HISS run on alpha-quartz SiO2 [P3221], C on O's site next to interstitial Cu, net spin 1 μB at charge -2 and 0 μB at charge -3, in a metastable form at charge -3 (remark: one charge is never the lowest (negative U); an unsure charge correction; such values missed their lab check) finished: PL FWHM (0 K, hole capture, initial charge -3) = 0.59 eV
DD-PBE0 on HSE06 geometries run on monoclinic HfO₂ [P2₁/c, No. 14], Al_Hf-W_Hf associate, charge -1, spin 1, about C1 symmetry, nucleus: W with 7 O at 2.04 to 2.20 Å, part of the defect and with the most spin finished: spin-up minus spin-down electron count in the atom's Voronoi cell = 1.507 electrons